{"formula": "m-hafnium oxide", "case": "complex formed by an yttrium substitutional on hafnium and a lithium interstitial defect, charge -1, spin 1/2, about C1 symmetry, nucleus: Hf with 7 O at 2.08 to 2.26 Å, 3.21 Å from the atom with the most spin", "xc": "PBEsol on HSE06 geometries", "remark": "hardly checked against measurements for such a metal; this charge is never the stable one; the orbital term is left out, and may be large; the isotropic part lacks core polarization", "A_iso(¹⁷⁷Hf) [MHz]": -8.85, "axial part (A∥ − A_iso)/2 of the ¹⁷⁷Hf hyperfine tensor [MHz]": 5.39}